Calculated properties

crystal; space group; system; theory; remark; result
Ni₈CoFe₂Mn; Pmm2; -; PW91; -; magnetization M 1.30 μB per atom
cubic SrVO3; Pm-3m; no spin; DFT-PBEsol; doubtful: it includes the strain energy of another functional's geometry; relative energy vs. FM start 0.76 meV per V atom